Calculated properties

cubic GdCu5 by r²SCAN -> elastic constant (C11) 172 GPa, elastic constant (C12) 94.2 GPa, elastic constant (C44) 33.5 GPa
CaIrAl2 (Pnma) by r²SCAN -> elastic constant (C44) 72.0 GPa, elastic constant (C55) 30.5 GPa, elastic constant (C66) 68.3 GPa